Cu8O8Pb3Zn (C2) | r²SCAN+U | net spin moment 0.0 μ_B/atom
Cd2AuInTe4 (I-42m) | r²SCAN+rVV10 | net spin moment 0.0 μ_B/atom
CdRbSe3Tl (Cmcm) | r²SCAN+rVV10 | net spin moment 0.0 μ_B/atom
Ta3Ti (C2/m) | r2SCAN | net spin moment 0.0 μ_B/atom
InO4SiY (Pnma) | r2SCAN | net spin moment 0.0 μ_B/atom
BaPtSi3 (I4mm) | r2SCAN | net spin moment 0.0 μ_B/atom
BaGeSb2 (I-42d) | HSE06+D3 | net spin moment 0.0 μ_B/atom
O6SnTiW (Pna2_1) | r²SCANh | net spin moment 0.0 μ_B/atom
CsHgSmTe3 (Cmcm) | r²SCAN+rVV10 (remark: 4f moments left out) | net spin moment 0.0 μ_B/atom
N4P2Pb (P6_3) | r2SCAN | net spin moment 0.0 μ_B/atom
As4InRb (C2) | r²SCAN+rVV10 | net spin moment 0.0 μ_B/atom
S8TaTcW2 (Cmcm) | HSE06+D3 | net spin moment 0.0 μ_B/atom
HfSi2 (Fddd) | PBEsol | net spin moment 0.0 μ_B/atom
Al2BiMgSbTe (P3m1) | r²SCAN+rVV10 | net spin moment 0.0 μ_B/atom
CMo2Tc2 (R-3m) | r2SCAN | net spin moment 0.0 μ_B/atom
CuNSc2 (P4/nmm) | r2SCAN | net spin moment 0.0 μ_B/atom
KLuO2 (R-3m) | HSE06 | net spin moment 0.0 μ_B/atom
MoTe16W7 (P-6m2) | HSE06 | net spin moment 0.0 μ_B/atom
Au2MgO4 (I4_1/a) | HSE06 | net spin moment 0.0 μ_B/atom
AlCl4Ga (Pnna) | r2SCAN | net spin moment 0.0 μ_B/atom
TaW (Cmmm) | r2SCAN | net spin moment 0.0 μ_B/atom
Al4As3Ga2Sb3 (C2) | r²SCAN+rVV10 | net spin moment 0.0 μ_B/atom
Li8Na4SbSn3 (Pm-3m) | r2SCAN | net spin moment 0.0 μ_B/atom
AlDyO4Sr (I4mm) | r2SCAN (remark: 4f moments left out) | net spin moment 0.0 μ_B/atom
Ga2AlAs3 (C2) | HSEsol | net spin moment 0.0 μ_B/atom
Ir6Sn5Bi (P-62m) | r2SCAN | net spin moment 0.0 μ_B/atom
B2MgNi3 (P6_222) | r2SCAN | net spin moment 0.0 μ_B/atom
Mo3O12Rb2Ti (C2) | r2SCAN | net spin moment 0.0 μ_B/atom
Pt3Ti2Zr3 (P6_3/mcm) | r2SCAN | net spin moment 0.0 μ_B/atom
Y3O4Br (Cmcm) | r2SCAN | net spin moment 0.0 μ_B/atom
CsRb2TlRe4Te8Se2 (R3) | r²SCAN+rVV10 | net spin moment 0.0 μ_B/atom
CuPt-ordered GaInP2 (R3m) | r2SCAN | net spin moment 0.0 μ_B/atom